* a-InGaO (In:Ga = 1:1), Ga atom (with a share of the trapped electrons; neighbours O at 1.84, 1.94 and 2.02 Å; nearest metal In at 2.79 Å; 4.09 Å from the defect) at an O vacancy holding one H (charge -1; as H on metal; the missing O was bonded to 1 In and 2 Ga; nearest metals Ga at 1.7 Å, In at 2.0 Å, Ga at 3.0 Å, Ga at 3.5 Å and Ga at 3.5 Å): LAK on r2SCAN geometries (remark: such values missed their lab check; a learned potential made the glass; it may ionize in a larger cell; metals trap two of the electrons, and in HSE06 such forms are almost never as stable as charge +1; includes a lasting rearrangement of the glass) ⁷¹Ga quadrupole coupling C_Q (eQV_zz/h) -23.6 MHz, quadrupole asymmetry parameter η 0.86
* amorphous In-Ga oxide (In:Ga = 2:1), Ga atom (bonded to 4 O; 3.86 Å from the defect) at an O vacancy (charge 0; the missing O was bonded to 2 In and 2 Ga; nearest metals In at 1.8 Å, Ga at 1.8 Å, In at 2.1 Å, Ga at 2.3 Å and Ga at 3.7 Å): r2SCAN meta-GGA (remark: such values missed their lab check; a learned potential made the glass) ⁷¹Ga quadrupole coupling C_Q (eQV_zz/h) 15.8 MHz, quadrupole asymmetry parameter η 0.16
* a-GaZnO (Ga:Zn = 1:2), Ga atom (bonded to 4 O at 1.83 to 1.87 Å) (the highest in coupling of 3 such), defect-free, melt-quenched sample 5: HSE06 on r2SCAN geometries (remark: such values missed their lab check; a learned potential made the glass) ⁷¹Ga quadrupole coupling C_Q (eQV_zz/h) 16.7 MHz
* a-InGaZnO (In:Ga:Zn = 2:1:2), Ga atom (bonded to 4 O; 3.41 Å from the defect) at interstitial H (charge -1; as H on metal; nearest metals Zn at 1.6 Å, In at 1.9 Å, Ga at 3.4 Å, Zn at 3.5 Å and Zn at 3.5 Å): HSE06 on r2SCAN geometries (remark: such values missed their lab check; a learned potential made the glass; usually not the lowest form at this charge; the sign means little, as η is near 1) ⁷¹Ga quadrupole coupling C_Q (eQV_zz/h) 7.4 MHz
* amorphous In-Ga oxide (In:Ga = 1:2), Ga atom (neighbours O at 1.83, 1.83 and 1.84 Å; H at 1.68 Å; nearest metal Ga at 3.00 Å; 1.68 Å from the defect) at an O vacancy holding two H (charge +2; as one H on metal and a hydroxyl; the missing O was bonded to 3 Ga; nearest metals Ga at 2.0 Å, Ga at 2.1 Å, Ga at 2.3 Å, Ga at 2.8 Å and Ga at 3.1 Å): LAK on r2SCAN geometries (remark: such values missed their lab check; a learned potential made the glass) ⁷¹Ga quadrupole coupling C_Q (eQV_zz/h) -12.5 MHz, quadrupole asymmetry parameter η 0.77
* a-InGaZnO (In:Ga:Zn = 1:4:1), Ga atom (bonded to 5 O; 3.42 Å from the defect) at interstitial H (charge -1; as H on metal; nearest metals In at 1.8 Å, In at 3.0 Å, Ga at 3.1 Å, Ga at 3.2 Å and Ga at 3.2 Å): r2SCAN meta-GGA (remark: such values missed their lab check; a learned potential made the glass; usually not the lowest form at this charge; includes a lasting rearrangement of the glass) ⁷¹Ga quadrupole coupling C_Q (eQV_zz/h) 10.8 MHz, quadrupole asymmetry parameter η 0.61
* a-GaZnO (Ga:Zn = 1:1), Ga atom (bonded to 4 O; 3.73 Å from the defect) at an O vacancy (charge +2; the missing O was bonded to 2 Ga and 1 Zn; nearest metals Zn at 2.1 Å, Ga at 2.1 Å, Ga at 2.5 Å, Ga at 3.1 Å and Ga at 3.7 Å): LAK on r2SCAN geometries (remark: such values missed their lab check; a learned potential made the glass; includes a lasting rearrangement of the glass) ⁷¹Ga quadrupole coupling C_Q (eQV_zz/h) -14.0 MHz
* a-InGaZnO (In:Ga:Zn = 1:3:2), Ga atom (bonded to 4 O at 1.82 to 1.92 Å), defect-free, melt-quenched sample 8: r2SCAN meta-GGA (remark: such values missed their lab check; a learned potential made the glass) ⁷¹Ga quadrupole coupling C_Q (eQV_zz/h) 20.5 MHz, quadrupole asymmetry parameter η 0.80
* a-InGaZnO (In:Ga:Zn = 1:2:1), Ga atom (bonded to 4 O; 3.17 Å from the defect) at interstitial H (charge -1; as a hydroxyl; nearest metals In at 2.7 Å, In at 2.9 Å, Ga at 3.1 Å, Ga at 3.2 Å and In at 3.2 Å): HSE06 on r2SCAN geometries (remark: such values missed their lab check; a learned potential made the glass; metals trap two of the electrons, and in HSE06 such forms are almost never as stable as charge +1; includes a lasting rearrangement of the glass) ⁷¹Ga quadrupole coupling C_Q (eQV_zz/h) 9.6 MHz
* amorphous In-Ga oxide (In:Ga = 1:5), Ga atom (bonded to 5 O; 2.21 Å from the defect) at an O vacancy holding one H (charge +1; as H on metal; the missing O was bonded to 3 Ga; nearest metals Ga at 1.7 Å, Ga at 2.1 Å, Ga at 2.2 Å, Ga at 3.4 Å and Ga at 3.6 Å): LAK on r2SCAN geometries (remark: such values missed their lab check; a learned potential made the glass; the structure isn't a minimum in HSE06) ⁷¹Ga quadrupole coupling C_Q (eQV_zz/h) -19.7 MHz
* a-GaZnO (Ga:Zn = 2:1), Ga atom (bonded to 4 O at 1.81 to 1.89 Å), defect-free, melt-quenched sample 7: HSE06 on r2SCAN geometries (remark: such values missed their lab check; a learned potential made the glass) ⁷¹Ga quadrupole coupling C_Q (eQV_zz/h) 23.7 MHz
* a-InGaZnO (In:Ga:Zn = 1:3:6), Ga atom (bonded to 4 O; 3.51 Å from the defect) at an O vacancy (charge +2; the missing O was bonded to 1 Ga and 3 Zn; nearest metals Zn at 2.0 Å, Zn at 2.5 Å, Zn at 2.8 Å, Zn at 2.8 Å and Ga at 3.0 Å): LAK on r2SCAN geometries (remark: such values missed their lab check; a learned potential made the glass; includes a lasting rearrangement of the glass; the sign means little, as η is near 1) ⁷¹Ga quadrupole coupling C_Q (eQV_zz/h) -17.8 MHz
* non-crystalline Ga2O3, Ga atom (bonded to 4 O; to 5 O without the defect; 3.37 Å from the defect) at an O vacancy holding two H (charge 0; as two H on metals; the missing O was bonded to 3 Ga; nearest metals Ga at 1.9 Å, Ga at 2.2 Å, Ga at 2.6 Å, Ga at 2.7 Å and Ga at 2.9 Å): HSE06 on r2SCAN geometries (remark: such values missed their lab check; a learned potential made the glass) ⁷¹Ga quadrupole coupling C_Q (eQV_zz/h) 15.4 MHz
* a-InGaZnO (In:Ga:Zn = 2:3:1), Ga atom (bonded to 5 O; 3.73 Å from the defect) at interstitial H (charge -1; as a hydroxyl; nearest metals Ga at 2.3 Å, In at 2.7 Å, In at 2.8 Å, In at 3.1 Å and Ga at 3.2 Å): LAK on r2SCAN geometries (remark: such values missed their lab check; a learned potential made the glass; it may ionize in a larger cell; metals trap two of the electrons, and in HSE06 such forms are almost never as stable as charge +1) ⁷¹Ga quadrupole coupling C_Q (eQV_zz/h) -5.7 MHz
* a-GaZnO (Ga:Zn = 5:1), Ga atom (bonded to 4 O; 3.79 Å from the defect) at an O vacancy (charge 0; the missing O was bonded to 2 Ga and 1 Zn; nearest metals Zn at 1.6 Å, Ga at 1.7 Å, Ga at 1.7 Å, Ga at 3.2 Å and Ga at 3.7 Å): LAK on r2SCAN geometries (remark: such values missed their lab check; a learned potential made the glass) ⁷¹Ga quadrupole coupling C_Q (eQV_zz/h) 18.2 MHz
* amorphous In-Ga-Zn oxide (In:Ga:Zn = 2:1:1), Ga atom (bonded to 5 O; 2.96 Å from the defect) at interstitial H (charge -1; as H on metal; nearest metals Ga at 1.6 Å, In at 2.6 Å, Ga at 2.7 Å, Zn at 2.7 Å and Ga at 2.8 Å): LAK on r2SCAN geometries (remark: such values missed their lab check; a learned potential made the glass; usually not the lowest form at this charge; the sign means little, as η is near 1) ⁷¹Ga quadrupole coupling C_Q (eQV_zz/h) -9.2 MHz